Calculated properties

1. BaLu₂Hf₄S₁₂ in P3̄, element: S: r2SCAN+rVV10 formation energy of a surface S vacancy 4.61 eV